{"compound": "trigonal AlPSSi", "space_group": "P3m1", "method": "r2SCAN+rVV10", "formation energy relative to the convex hull [meV atom⁻¹]": 110, "atomization energy per atom [eV atom⁻¹]": 4.39, "crystallographic density D_x [g/cm3]": 2.29}
{"compound": "hexagonal AuMgY", "space_group": "P-62m", "method": "r²SCAN", "intraband plasma frequency [eV]": 3.91, "v_F,rms [×10⁵ m/s]": 4.38, "product of electrical resistivity ρ and carrier mean free path λ [×10⁻¹⁶ Ω m²]": 15.6, "min. plasma freq. [eV]": 3.21, "ω_p,max [eV]": 5.02, "ρλ along the most favorable axis [×10⁻¹⁶ Ω m²]": 9.04}
{"compound": "cubic Al6Ca4O12Po", "space_group": "I-43m", "method": "r²SCAN", "mean Bader charge on calcium atoms [e]": 1.60, "mean Bader charge on aluminum atoms [e]": 2.57, "mean Bader charge on polonium atoms [e]": -1.45, "mean Bader charge on oxygen atoms [e]": -1.70}
{"compound": "rhombohedral MgNi8Zr3", "space_group": "R3m", "method": "r²SCAN", "N_4d(E_F) of Zr in states/(eV·Zr atom)": 0.58, "N_3d(E_F) of Ni in states/(eV·Ni atom)": 0.59}
{"compound": "tetragonal Co2CrGe", "space_group": "P4/mmm", "method": "r²SCAN", "color coordinate L*": 76, "CIELAB a* (+ red, − green)": -1, "b* value": -3, "CIELAB chroma C*": 3}
{"compound": "cubic ThSb (thorium monoantimonide)", "space_group": "Pm-3m", "method": "r2SCAN+rVV10", "absolute local spin moment on Th including SOC [μ_B]": 0.33, "spin contribution to the total magnetic moment with SOC [μB per formula unit]": 0.68}
{"compound": "tetragonal CaIr5Ti4", "space_group": "P4/mmm", "method": "r²SCAN", "absorption cross section per particle volume (C_abs/V) for a small sphere immersed in water, 400 to 700 nm [μm²/μm³]": 9.2, "absorption cross section per particle volume (C_abs/V) for a small sphere immersed in water, 700 to 1350 nm [μm²/μm³]": 5.2}
{"compound": "tetragonal In7SnSr2", "space_group": "P-4m2", "method": "r²SCAN", "maximum ρλ over the transport axes [×10⁻¹⁶ Ω m²]": 105}
{"compound": "hexagonal CuHo3S7Si", "space_group": "P6_3", "method": "r²SCAN", "in-plane (ab) hole effective mass [m0]": 1.0, "effective hole mass along the crystallographic c axis [m0]": 4.0}
{"compound": "tetragonal Ag2Se (disilver selenide)", "space_group": "P4/nmm", "method": "r2SCAN+rVV10", "electron effective mass [m0]": 0.21, "measured": "Ag2Se (P212121): electron mass 0.19 m_e (in equilibrium with silver)"}
{"compound": "Sc4IrZn3", "space_group": "P4/mmm", "method": "r²SCAN", "distance between the nearest scandium and iridium atoms [angstrom]": 2.82, "distance between the nearest scandium and zinc atoms [angstrom]": 2.82}
{"compound": "rhombohedral CaO6Pb2Ru", "space_group": "R-3", "method": "r²SCAN", "distance between the nearest ruthenium and oxygen atoms [angstrom]": 1.93, "distance between the nearest calcium and oxygen atoms [angstrom]": 2.32, "distance between the nearest lead and oxygen atoms [angstrom]": 2.47}
{"compound": "tetragonal HfNb2Re3", "space_group": "P4/mmm", "method": "r²SCAN", "maximum ρλ over the transport axes [×10⁻¹⁶ Ω m²]": 10.6}
{"compound": "tetragonal FeSb2 (iron diantimonide)", "space_group": "I4/mcm", "method": "r²SCAN", "unscreened Drude plasma energy [eV]": 5.20, "lowest principal unscreened plasma frequency [eV]": 4.95, "lowest plasmon energy [eV]": 17.18, "plasmonic figure of merit −ε′/ε″ at 633 nm": 0.14, "solar absorptance of an opaque sample [%]": 34, "visible light transmittance of a 10 nm film [%]": 14}
{"compound": "monoclinic Au5Ba5Pt2", "space_group": "C2/m", "method": "r²SCAN", "g(E_F) [per eV per atom]": 0.51}
{"compound": "monoclinic Cu3MnNi4", "space_group": "P2/c", "method": "r²SCAN", "total magnetic moment per atom [Bohr magnetons per atom]": 0.73}